| Crystal | Case | Theory | Nearest-neighbour distance d_NN of Re (neighbour: Zn), charge -2 [Å] | off-centre displacement of the Re atom at charge -2 [Å] |
|---|---|---|---|---|
| ZnTe | Re substituting for Zn (Re_Zn) | DFT-HSE06 | 2.50 | 0.39 |